Simulation summary

Q: What does HSE06@PBE give for Sb2Se3 in Pnma (under uniaxial strain of +1% in the [010] direction)?
A: The theoretical energy band gap is 1.20 eV.
Experiment gives unstrained Sb2Se3 (orthorhombic, Pnma) a band gap of 1.2 eV.

Task: estimate the GGA-PBE result for Sn4PbS3Te2 in R3m.
Answer: ρ 6.013 g/cm3, nearest-neighbor distance averaged over all atoms 2.971 Å, cell parameter a 4.315 Å, c-axis lattice parameter 53.09 Å and average distance from the Pb site to its 6 nearest neighbors 3.033 Å

Task: estimate the GGA-PBE result for Mn2CO in P-6m2.
Answer: average vF 2.312 10⁵ m/s and maximum local spin moment 2.949 μB

Task: estimate the vdW-DF-cx result for Hf5SiN8 in R-3m.
Answer: theoretical direct gap Eg,dir 1.238 eV

Q: What does GGA-PBE give for Heusler MgNi2In in Fm-3m?
A: The density of states at the Fermi level is 0.596 states/eV per atom and the average vF is 5.913 10⁵ m/s.

Q: What does GGA-PBE give for NbCu2 in P6_422 (at 4.5 GPa)?
A: The mean atomic volume is 14.0 Å³/atom.

Task: estimate the PET-OMAD-S (machine-learned potential) result for HfZr5C3N3 in Cm.
Answer: enthalpy of formation -1.52 eV per atom

Task: estimate the non-SCC DFTB (tight binding) result for α-quartz SiO2 in P3_221 (under uniaxial strain of -1% in the [0001] direction).
Answer: total energy per atom referenced to zero strain 0.253 meV atom⁻¹ and σ_uniaxial (tensile > 0) -0.676 GPa

Q: What does GGA-PBEsol give for Sn6PbSi3 in Cm (under uniaxial strain of -1.5% in the [100] direction)?
A: The theoretical energy band gap is 0.00 eV.

Task: estimate the r2SCAN0 result for La2PbTiO6 in R-3.
Answer: theoretical energy band gap 4.00 eV

Task: estimate the GGA-PBE result for NaAu in Fd-3m (in the NaIn lattice).
Answer: density of states N(E) averaged over approximately EF ± 0.2 eV 0.358 states/eV per atom

Q: What does GGA-PBE give for KNi2P4 in Fddd?
A: The maximum local spin moment is 0.000 μB.

Q: What does MACE-MPA-0 (machine-learned potential) give for chalcopyrite MgSiN2 (+0.75% isotropic strain within the (001) plane)?
A: The mean atomic volume is 10.8 Å³/atom.

Q: What does optB88-vdW give for HfPtSiP in P4/nmm (remark: doubtful: it includes the strain energy of another functional's geometry)?
A: The enthalpy of formation is -0.55 eV per atom.

Q: What does r²SCAN give for PtCd3Se3Te in P4/mmm?
A: The mean atomic volume is 22.7 Å³/atom.

Q: What does revPBE+D3(BJ) give for Ga3As2Sb in Imm2?
A: The lowest optical phonon frequency at Γ (imaginary shown as negative) is 56.97 cm^-1.

Q: What does GGA-PBEsol give for In3Ga2AlN6 in P3m1 (under uniaxial strain of +1.5% in the [11-20] direction)?
A: The cell parameter a is 3.342 Å, the c-axis lattice parameter is 16.37 Å, the ρ is 6.177 g/cm3, the nearest-neighbor distance averaged over all atoms is 2.005 Å, the shortest Ga nearest-neighbour distance is 1.928 Å and the maximum first-shell Ga–neighbour separation r_max is 2.032 Å.

Task: estimate the GGA-PBEsol result for Li2VSe2 in Fmm2 (-1% isotropic strain within the (001) plane).
Answer: density of states N(E) averaged over approximately EF ± 0.2 eV 0.532 states/eV per atom, spin polarization near the Fermi level 89.59 %, maximum local spin moment 2.402 μB, total energy per atom referenced to zero strain 0.986 meV atom⁻¹ and average in-plane normal stress (+ tensile, − compressive) -0.696 GPa

Task: estimate the MACE-MPA-0 (machine-learned potential) result for Mg2Co in P6_222.
Answer: mean atomic volume 17.2 Å³/atom

Q: What does LDA give for AlB5N6 in Cm (+2.4% equibiaxial strain in (001), other strain components zero)?
A: The total energy per atom referenced to zero strain is 19.79 meV atom⁻¹ and the average in-plane normal stress (+ tensile, − compressive) is 19.81 GPa.

Task: estimate the MACE-MPA-0 (machine-learned potential) result for NbSi3C2Ge2 in P3m1.
Answer: elastic stiffness c44 22.97 GPa

Task: estimate the LDA+U result for HfZrO4 in Pmmn (at 8 GPa).
Answer: mean atomic volume 10.4 Å³/atom

Task: estimate the MACE-MPA-0 (machine-learned potential) result for LaIBr in P-3m1 (P-3m1 chemical order, 10% hetero-pairs) (remark: doubtful: it includes the strain energy of another functional's geometry).
Answer: energy difference ΔE with respect to the P-6m2 ordered configuration -8.590 meV atom⁻¹

Q: What does PBE+D3(BJ) give for InSbSTe2 in R3m?
A: The mean atomic volume is 27.9 Å³/atom.